Relaxed structures from a DFT study of rock-salt MgO with 2 Zr for Mg and 4 Li for Mg in 16 formula units; lowest arrangement found, stress-free

They can include metastable forms, forms that only their symmetry keeps from distorting, and reference structures, such as a clean host or a free molecule. Many lattices were held, and may come from another functional. Learned potentials proposed many of the starting structures, and made any amorphous part.

A crystal, started in the rock salt structure (4 Li, 10 Mg, 16 O and 2 Zr atoms), loosely relaxed in PBEsol with the lattice free:
32
Lattice="4.28 4.2469 4.2586 4.2864 4.2367 -4.2548 -4.2704 4.2272 -4.2484" pbc="T T T"
O -2.12 6.339 -6.332
O 2.137 4.307 -4.262
O 0.017 6.312 -4.341
Mg -2.063 6.351 -4.273
Zr 2.043 6.431 -4.3
Mg -0.05 4.229 -4.174
O 4.253 6.351 -4.219
O 2.222 8.434 -4.187
Li 2.297 10.531 -4.191
O 4.205 4.246 -2.201
Li -1.964 4.268 -2.203
O 2.223 6.352 -2.161
Mg 4.219 10.61 -2.192
O 0.053 4.161 -2.137
Mg 2.093 4.168 -2.104
O 4.3 8.422 -2.112
Mg 2.078 8.535 -2.106
O 6.426 10.555 -2.106
Li -0.11 6.336 -2.006
Zr 4.407 6.262 -2.017
Mg 0.019 4.327 -0.081
Mg 0.033 8.377 -0.051
O 2.094 4.238 0.001
Mg 2.086 6.362 0.034
O 4.2 6.388 -0.008
O 2.15 8.476 -0.042
Li 4.177 4.233 0.144
O 0.054 6.351 0.05
O 2.113 2.15 2.057
Mg 2.237 4.212 2.083
Mg 4.346 6.351 2.064
O 4.278 4.304 2.167

A crystal, started in the rock salt structure (Li2Mg5ZrO8), loosely relaxed in PBEsol with the lattice free:
{"group": "F222", "cell": {"a": 8.524, "b": 12.022, "c": 12.062}, "sites": [["Li", "8g", 0, 0, 0.3892], ["Li", "8i", 0.25, 0.1411, 0.25], ["Mg", "8g", 0, 0, 0.1208], ["Mg", "16k", 0.0112, 0.248, 0.377], ["Mg", "16k", 0.2439, 0.1247, 0.4926], ["O", "8f", 0, 0.1245, 0], ["O", "8f", 0, 0.1302, 0.5], ["O", "8h", 0.25, 0.25, 0.1203], ["O", "8h", 0.25, 0.25, 0.6289], ["O", "16k", 0.0084, 0.1283, 0.7546], ["O", "16k", 0.2443, 0.0046, 0.8791], ["Zr", "8i", 0.25, 0.1125, 0.75]]}

A crystal, started in the rock salt structure (Li2Mg5ZrO8), loosely relaxed in PBEsol with the lattice free:
{"group": "P-1", "cell": {"a": 7.367, "b": 7.375, "c": 7.379, "alpha": 110.18, "beta": 108.62, "gamma": 109.48}, "sites": [["Li", "2i", 0.0051, 0.3654, 0.65], ["Li", "2i", 0.2416, 0.6289, 0.1101], ["Mg", "2i", 0.0027, 0.8621, 0.1343], ["Mg", "2i", 0.2532, 0.1205, 0.6315], ["Mg", "2i", 0.2622, 0.8758, 0.8815], ["Mg", "2i", 0.4968, 0.6235, 0.8887], ["Mg", "2i", 0.4982, 0.8893, 0.624], ["O", "2i", 0.0025, 0.1235, 0.3705], ["O", "2i", 0.0056, 0.6377, 0.8751], ["O", "2i", 0.2486, 0.1291, 0.1289], ["O", "2i", 0.2548, 0.8871, 0.3824], ["O", "2i", 0.2551, 0.3667, 0.8732], ["O", "2i", 0.268, 0.632, 0.6335], ["O", "2i", 0.4939, 0.1182, 0.8751], ["O", "2i", 0.4949, 0.3788, 0.6158], ["Zr", "2i", 0.2314, 0.3795, 0.3709]]}

A crystal, started in the rock salt structure (4 Li, 10 Mg, 16 O and 2 Zr atoms), loosely relaxed in PBEsol with the lattice free:
32
Lattice="4.2771 4.19 4.2641 4.2842 4.1959 -4.277 -4.2858 4.2045 -4.2699" pbc="T T T"
Mg -0.07 6.326 -6.308
Li 1.978 8.403 -6.26
Li 0.094 8.396 -4.372
O 2.184 4.2 -4.274
O 0.073 6.291 -4.264
Mg 2.17 6.329 -4.316
O 4.23 6.297 -4.276
Mg 4.263 4.25 -4.226
Mg 4.247 8.344 -4.242
O 2.183 8.402 -4.219
Zr -0.125 6.249 -2.285
O 4.232 4.195 -2.168
Mg 4.354 6.261 -2.192
O 4.283 8.392 -2.171
Mg 2.174 8.46 -2.168
Mg 0.074 2.114 -2.065
Mg 2.186 4.135 -2.144
O 0.072 4.219 -2.074
O 2.104 6.296 -2.113
O 6.425 6.319 -2.08
O -0.029 8.359 -2.087
Mg 6.351 8.387 -2.094
Li 2.038 2.061 -0.09
O 2.052 8.353 -0.089
Li 4.373 8.395 -0.106
O 2.06 4.274 0.014
O 0.022 6.3 -0.034
O 4.267 6.305 0.005
Mg 6.358 6.271 0.033
Zr 2.237 6.348 0.07
O 2.144 6.27 2.13
O 6.412 6.29 2.091

A crystal, started in the rock salt structure (Li2Mg5ZrO8), loosely relaxed in PBEsol with the lattice free:
{"group": "Fmm2", "cell": {"a": 8.492, "b": 12.025, "c": 12.066}, "sites": [["Li", "8b", 0.25, 0.25, 0.2544], ["Li", "8c", 0, 0.109, 0.3886], ["Mg", "8b", 0.25, 0.25, 0.0206], ["Mg", "8c", 0, 0.1244, 0.632], ["Mg", "8c", 0, 0.1259, 0.1471], ["Mg", "8d", 0.2375, 0, 0.2612], ["Mg", "8d", 0.241, 0, 0.5155], ["O", "4a", 0, 0, 0.0085], ["O", "4a", 0, 0, 0.2594], ["O", "4a", 0, 0, 0.5186], ["O", "4a", 0, 0, 0.7662], ["O", "8c", 0, 0.2445, 0.7578], ["O", "8c", 0, 0.2463, 0.0165], ["O", "16e", 0.2421, 0.1224, 0.8924], ["O", "16e", 0.2497, 0.1225, 0.1362], ["Zr", "8c", 0, 0.138, 0.8839]]}

A crystal, started in the rock salt structure (Li2Mg5ZrO8), relaxed in PBEsol with the lattice free:
{"group": "C2/m", "cell": {"a": 8.508, "b": 12.061, "c": 7.354, "beta": 125.18}, "sites": [["Li", "4g", 0, 0.3629, 0], ["Li", "4i", 0.1157, 0, 0.7176], ["Mg", "4g", 0, 0.1307, 0], ["Mg", "8j", 0.1265, 0.2427, 0.7503], ["Mg", "8j", 0.2394, 0.1272, 0.5009], ["O", "4h", 0, 0.1299, 0.5], ["O", "4h", 0, 0.3792, 0.5], ["O", "4i", 0.1283, 0.5, 0.2654], ["O", "4i", 0.1342, 0, 0.247], ["O", "8j", 0.1268, 0.247, 0.2549], ["O", "8j", 0.2494, 0.3707, 0.9906], ["Zr", "4i", 0.1273, 0.5, 0.7763]]}

A crystal, started in the rock salt structure (Li2Mg5ZrO8), relaxed in r2SCAN+rVV10 with the lattice free:
{"group": "C2/m", "cell": {"a": 8.47, "b": 12.024, "c": 7.32, "beta": 125.11}, "sites": [["Li", "4g", 0, 0.3622, 0], ["Li", "4i", 0.1145, 0, 0.7172], ["Mg", "4g", 0, 0.1312, 0], ["Mg", "8j", 0.1264, 0.2426, 0.7501], ["Mg", "8j", 0.2389, 0.1273, 0.501], ["O", "4h", 0, 0.1301, 0.5], ["O", "4h", 0, 0.3784, 0.5], ["O", "4i", 0.1296, 0.5, 0.2654], ["O", "4i", 0.1331, 0, 0.2468], ["O", "8j", 0.127, 0.247, 0.2552], ["O", "8j", 0.2499, 0.1299, 0.0085], ["Zr", "4i", 0.1275, 0.5, 0.7776]]}

A crystal, started in the rock salt structure (Li2Mg5ZrO8), relaxed in LDA with the lattice free:
{"group": "C2/m", "cell": {"a": 8.405, "b": 11.933, "c": 7.261, "beta": 125.09}, "sites": [["Li", "4g", 0, 0.3621, 0], ["Li", "4i", 0.1148, 0, 0.7167], ["Mg", "4g", 0, 0.1308, 0], ["Mg", "8j", 0.1263, 0.2428, 0.7501], ["Mg", "8j", 0.2391, 0.1271, 0.501], ["O", "4h", 0, 0.1296, 0.5], ["O", "4h", 0, 0.3787, 0.5], ["O", "4i", 0.1301, 0.5, 0.2649], ["O", "4i", 0.1333, 0, 0.247], ["O", "8j", 0.1268, 0.2472, 0.2549], ["O", "8j", 0.2498, 0.3701, 0.9918], ["Zr", "4i", 0.1271, 0.5, 0.7775]]}
